First-principles data

Compound; Functional; Remark; Result
glassy Se0.55S0.28Ge0.17; r²SCAN+rVV10; a learned potential made the glass; "optical relative permittivity ε_opt 5.72; static dielectric constant κ 7.04"
amorphous Si56Mg38Al6 oxide; r²SCAN+rVV10; "a learned potential made the glass; this method failed its lab check; its conductivities tend to be low"; 600 K thermal conductivity by the Allen-Feldman (AF) method 1.26 W/m·K